Simulation summary

With DFT-LDA, we obtain for Mg15Rh3Cu2Hg (space group C2/m) (remark: doubtful: it includes the strain energy of another functional's geometry) a mixing enthalpy with respect to P4/mmm Mg₅RhCu and P4/mmm Mg₅RhHg of 1.716 meV atom⁻¹.